First-principles data

| Formula | Space group | Case | Theory | Remark | Result |
|---|---|---|---|---|---|
| GeSiO4 | I-4, No. 82 | +1.2% biaxial strain in the (110) plane | GGA-PBE | doubtful | direction-averaged hole mass m_h (harmonic mean) 4.736 m₀ |
| HfZr3O8 | P-4m2, No. 115 | +1.5% biaxial strain in the (001) plane, other dimensions held | GGA-PBE | doubtful | direction-averaged hole mass m_h (harmonic mean) 1.470 m₀ |
| Pb3WO5BrCl | Cmcm, No. 63 | - | GGA-PBE | - | direction-averaged hole mass m_h (harmonic mean) 0.887 m₀ |
| CdBe3SeTe3 | Pmm2, No. 25 | - | GGA-PBEsol | - | direction-averaged hole mass m_h (harmonic mean) 0.288 m₀; shear modulus (VRH average) 31.57 GPa; VRH Young's modulus 80.15 GPa; Voigt-Reuss-Hill Poisson ratio ν_VRH 0.269; longitudinal wave velocity of the polycrystalline aggregate 4.332 km s⁻¹ |
| Sc2GaAlO6 | P-6m2, No. 187 | - | RPBE | - | direction-averaged hole mass m_h (harmonic mean) 1.176 m₀ |
| NbReS4 | - | sheet, +2.4% biaxial strain in its plane | GGA-PBE | - | direction-averaged hole mass m_h (harmonic mean) 1.447 m₀; E(ε) − E(0) 15.64 meV atom⁻¹; avg. in-plane σ_2D (tension > 0) 3.471 N/m |
| Ga4Al3As6Sb | I-4m2, No. 119 | - | r²SCAN | - | direction-averaged hole mass m_h (harmonic mean) 0.192 m₀ |
| CuGaSSe | Cc, No. 9 | +2.4% biaxial strain in the (100) plane | GGA-PBE | doubtful: the gap is so narrow that the bands may be inverted | direction-averaged hole mass m_h (harmonic mean) 0.414 m₀ |